First-principles data

HSE06 hybrid DFT run on copper substituting for silicon with added hydrogen close to the interface between SiO2 and Si(001), at a depth of 3.6 Å in the Si from interface 1 (remark: one site in one model; not checked against measurements) finished: transition level above valence band of Si (0/-1) = 0.65 eV
PBEsol on r²SCAN geometries run on Si2Zr (space group Cmcm, orthorhombic), manganese incorporated on the silicon sublattice (Mn(Si)), most favorable crystallographically distinct site, rich conditions limited only by the pure elements or spontaneous vacancies, no other intermetallics or compounds included (remark: not checked against measurements) finished: solution energy (Zr-rich, Mn from bulk Mn) = 0.17 eV, solution energy (Si-rich, Mn from bulk Mn) = 1.31 eV
r²SCAN+rVV10 run on O vacancy near the amorphous Al2O3/amorphous SiO2 interface, 0.9 Å into the amorphous SiO2 from interface 1, total charge 0, reaction: Si-Si + H2O → Si-OH + H-Si (remark: one path at one site in one model; an end point may not be fully relaxed; more than one step, with one saddle converged; not checked against measurements) finished: energy of the transition state relative to the neutral site alone and H2O in the gas = 1.41 eV
LAK with a full core hole on r²SCAN geometries run on amorphous phase of InGaZnO4 (270 K/ps quench), O atom (neighbours Ga at 1.91 Å (which has 4 O), In at 2.17 Å (6 O), In at 2.20 Å (5 O), In at 2.27 Å (6 O)), quenched structure 6, no defects, broadening of 1 eV, energy axis shifted so the ZnO peak matches experiment (remark: such values missed their lab check; a learned potential made the glass) finished: onset of the O K-edge absorption (where the cross-section reaches 0.25 Mb) = 531.94 eV, centroid of the O K-edge absorption (over 528 to 548 eV) = 538.46 eV, peak energy of the O K-edge absorption (1st of 4 peaks) = 533.7 eV, peak energy of the O K-edge absorption (2nd of 4 peaks) = 536.7 eV, peak energy of the O K-edge absorption (3rd of 4 peaks) = 538.7 eV, peak energy of the O K-edge absorption (4th of 4 peaks) = 540.9 eV
HSE06 hybrid DFT run on a Si vacancy near the interface of Al2O3 on 4H-SiC(0001), 5.9 Å into the 4H-SiC from interface 1, the Si face, (0001), of 4H-SiC against Al2O3, at a site bonded to 4 C (remark: one site in one model; the defect moves or rebonds away from this site; this method missed its lab check) finished: transition level above valence band of amorphous Al2O3 (+1/0) = 3.55 eV, transition level below conduction band of amorphous Al2O3 (+1/0) = 1.89 eV, transition level above valence band of 4H-SiC (0/-1) = 2.08 eV, transition level below conduction band of 4H-SiC (0/-1) = 1.05 eV, transition level above valence band of amorphous Al2O3 (0/-1) = 3.58 eV, transition level below conduction band of amorphous Al2O3 (0/-1) = 1.86 eV
PBEsol at r²SCAN's lattice run on zinc-blende InP, complex of a phosphorus-on-indium antisite defect and magnesium incorporated on the indium sublattice (P(In)–Mg(In)), charge +1, Cs symmetry, local vibrational mode: the 2nd highest of 12 found about its light atoms (remark: further local modes may be missing) finished: harmonic wavenumber (64-site cell, one k-point) = 374 cm-1
LAK on r²SCAN geometries run on amorphous In-Zn oxide (In:Zn = 1:3), Zn atom (bonded to 4 O; to 5 O without the defect; 2.05 Å from the defect) at an O vacancy (charge +2; the missing O was bonded to 4 Zn; nearest metals Zn at 1.9 Å, Zn at 2.1 Å, Zn at 2.4 Å, Zn at 2.9 Å and Zn at 2.9 Å) (remark: such values missed their lab check; a learned potential made the glass) finished: quadrupole coupling C_Q of ⁶⁷Zn = -20.3 MHz
DFT (PBEsol) run on SnGeSSe monolayer of the SnS structure type whose top side carries Ge and Se and whose bottom side carries Sn and S, paraelectric reference structure, lattice constants of the ferroelectric phase (remark: not checked against measurements) finished: energy relative to the polar form = 21.62 meV per 4-atom cell
ωB97M-V//r²SCAN+rVV10 with a CCSD(T) cluster correction run on (2×1) phase of Cl-covered Ge(001), reaction GeH4(g) + Cl* → GeH3* + HCl(g) (exchange with a surface group; the two bonds swap partners) at a surface Sn atom next to Ge, in-plane supercell area 2.56 nm² (remark: not checked against measurements) finished: activation barrier (from the adsorbed state) = 1.69 eV, transition-state energy (relative to the separated reactants) = 1.48 eV, reverse barrier (from the adsorbed products) = 1.67 eV, overall barrier (largest rise from any state to a later one, desorption included) = 1.69 eV
HISS + transition-state theory with r²SCAN prefactors run on H interstitial in 1:3:2 (In:Ga:Zn) amorphous In-Ga-Zn oxide, 168-atom model no. 3 (remark: a learned potential made the glass; the activation energy is too high, to judge by measurements) finished: log10 of the defect's diffusivity in cm²/s (at 100 °C, Fermi level at the conduction band minimum, with trapping at charge -1) = -24.1
r2SCAN meta-GGA run on amorphous In-Zn oxide (In:Zn = 1:5), O atom (neighbours Zn at 1.90 Å (which has 4 O), Zn at 2.06 Å (4 O), In at 2.15 Å (3 O), In at 2.42 Å (6 O); 2.44 Å from the defect) at an O vacancy with one H 3.5 Å away (charge -1; as H on metal; the missing O was bonded to 1 In and 3 Zn; the metals nearest to the vacant site are In at 1.6 Å, Zn at 1.9 Å, Zn at 2.6 Å, Zn at 2.6 Å and Zn at 3.0 Å) (remark: not checked against measurements; a learned potential made the glass; metals trap two of the electrons, and in HSE06 such forms are almost never as stable as charge +1; includes a lasting rearrangement of the glass; without the cell's charged background, about 0.2 eV higher per unit of positive charge; with the core hole its sign may differ) finished: initial-state O 1s binding-energy shift (relative to its element's mean in the defect-free film) = -0.50 eV, initial-state O 1s binding-energy shift (relative to the same atom without the defect) = -1.25 eV
HSE06 hybrid DFT run on 4H-SiC (space group P63mc), Be on Si's site next to interstitial O, 4H polytype, charge -1, spin 1/2, on the quasi-cubic site of Si, about Cs symmetry, nucleus: Si with 4 C at 1.81 to 1.88 Å, 1.81 Å from the atom with the most spin, mean of 2 alike (remark: the isotropic part lacks core polarization) finished: isotropic ²⁹Si hyperfine coupling a = 35.5 MHz, axial ²⁹Si hyperfine coupling b (A∥ = a + 2b) = 1.10 MHz
r²SCAN-D4//ωB97X-D3(BJ) run on gas-phase reaction Ta(CH3)3Cl2 + CH3OH → Ta(CH3O)(CH3)2Cl2 + CH4 (remark: the same calculation in ωB97M-V missed its lab check on activation energies) finished: activation enthalpy at 298 K (from separated reactants, singlet path) = 17.9 kJ/mol
TASK on r²SCAN geometries run on silicon-doped Ga2O3 in the α (R-3c) phase (Si on 3.12% of Ga sites, 1.3×10²¹ Si atoms per cm³), neutral dopants in a periodic supercell, undoped r2SCAN lattice parameters, without SOC (remark: not checked against measurements) finished: computed band gap of the undoped host = 4.579 eV
r²SCAN ΔSCF on r²SCAN+rVV10 geometries run on TiN(100) (clean surface), surface Ti atom (bonded to 5 N, and to Ga of the adsorbate; 0.1 Å below the adsorbate-free surface's top heavy atom) beside the adsorbed product of the step GaEt3 → GaEt2* + Et*, surface concentration Γ = 0.86 nm⁻² (remark: its lab check passed, but had no case like this; the product may have lower forms) finished: core-level Ti 2p3/2 binding-energy shift (relative to the substrate's own line) = -0.10 eV, initial-state part of the Ti 2p3/2 shift (relative to the substrate's own line) = -0.25 eV, final-state (screening) part of the Ti 2p3/2 shift (relative to the substrate's own line) = 0.15 eV
transition-state theory on rev-vdW-DF2//r²SCAN+rVV10 run on Ge(111) with a monolayer of H (one on each outermost Ge atom), etch step (*Ge)SiH2F + HCl(g) → *GeH + SiH2ClF(g) (HCl breaking the last Si-Ge back bond), A_cell = 1.25 nm² (remark: r2SCAN+rVV10 missed its lab check on barriers) finished: log10 of the rate of crossing the barrier in s⁻¹ (from the gas at 1 Torr, per free site, 25 °C) = -12.0, log10 of the rate of crossing the barrier in s⁻¹ (from the gas at 1 Torr, per free site, 250 °C) = -5.9, log10 of the rate of crossing the barrier in s⁻¹ (from the gas at 1 Torr, per free site, 600 °C) = -2.5, log10 of the rate constant of crossing the barrier in s⁻¹ (from the adsorbed state, 25 °C) = -5.8, log10 of the rate constant of crossing the barrier in s⁻¹ (from the adsorbed state, 250 °C) = 1.4
harmonic transition-state theory on optB88-vdW//rev-vdW-DF2 run on reaction Ru(cymene)(chd)* → Ru(chd)* + cymene* on Ru(10-15) precovered with 0.6 cymene per nm², 1.69 nm² cell, chd: 1,3-cyclohexadiene, cymene: p-cymene (remark: the same calculation in rev-vdW-DF2 missed its lab check on clean surfaces' barriers; an adsorbate's ring lies on the surface, and has nearly left its metal; it may split as it lands; the barrier may be far too high, as the path may not begin at the reactant's lowest pose; the search may have missed a lower arrangement of the layer; may be too fast, as any rise to the separated fragments isn't counted) finished: log10 of the forward rate constant in s⁻¹ (200 °C) = 5.2, log10 of the forward rate constant in s⁻¹ (300 °C) = 6.5, log10 of the forward rate constant in s⁻¹ (400 °C) = 7.4
DFT-LDA run on wurtzite AlN with 16.7% Zn and 16.7% Zr on the cation sublattice, (0001) film, 0% biaxial strain, Al32Zn8Zr8N48 SQS cell, homogeneous polarization switching via the h-BN-like structure (remark: not checked against measurements) finished: switching barrier = 283.7 meV per formula unit, energy of the reversed state relative to the start, with the dopants left in place = -8.4 meV per formula unit, spontaneous polarization (half the charge switched along c) = 119.2 μC/cm²
rev-vdW-DF2 run on CH3Cl on Rh(100) finished: shortest bond from adsorbate Cl to surface Rh = 2.43 Å, longest C-H bond length within the adsorbate = 1.10 Å, C-Cl bond length within the adsorbate = 1.82 Å
TASK on r²SCAN geometries run on GaAlAs2 (P-4m2) doped with sulfur to 6.8×10²⁰ cm⁻³ (3.12% of the arsenic sites), ordered alloy, neutral dopants in a periodic supercell, undoped r2SCAN lattice parameters, without SOC (remark: not checked against measurements) finished: Fermi level above the conduction band edge (undoped host with as many electrons in rigid bands) = 0.464 eV, density of states at the Fermi level (undoped host with as many electrons in rigid bands) = 4.3e+21 per eV per cm³
DD-RSH-CAM run on ordered Ga0.25Al0.75P (space group P-43m, cubic), interstitial tungsten (W(i)), atomically ordered alloy finished: distance from the W atom to its nearest neighbour, Ga (charge +3) = 2.64 Å, distance from the W atom to its nearest neighbour, Ga (charge +2) = 2.56 Å, distance from the W atom to its nearest neighbour, Ga (charge +1) = 2.54 Å, distance from the W atom to its nearest neighbour, Ga (charge 0) = 2.52 Å
r2SCAN meta-GGA run on a-GaZnO (Ga:Zn = 1:1), O atom (bonded to 1 Ga and 2 Zn; to 1 Ga and 3 Zn without the defect; 1.69 Å from the defect) at interstitial H (charge +1; as a hydroxyl; nearest metals Zn at 2.2 Å, Ga at 2.3 Å, Zn at 2.4 Å, Zn at 2.6 Å and Ga at 2.6 Å) (remark: such values missed their lab check; a learned potential made the glass) finished: quadrupole coupling C_Q of ¹⁷O = -3.38 MHz, field-gradient asymmetry η = 0.84
RPBE on r²SCAN geometries run on Al3Ru2 (space group I4/mmm, tetragonal), neutral missing aluminum atom (v(Al)) (remark: not checked against measurements) finished: formation energy (against bulk Al) = 2.89 eV
binary-encounter-Bethe (BEB) theory on G0W0 levels//ωB97X-D3(BJ) run on gaseous SnHEt2, name: diethylhydridotin (remark: not checked against measurements) finished: total electron-impact ionization cross section at 8 eV = 0.0744 Å², total electron-impact ionization cross section at 10 eV = 0.530 Å², total electron-impact ionization cross section at 12 eV = 1.45 Å², total electron-impact ionization cross section at 15 eV = 3.48 Å², total electron-impact ionization cross section at 20 eV = 7.67 Å², total electron-impact ionization cross section at 30 eV = 13.2 Å²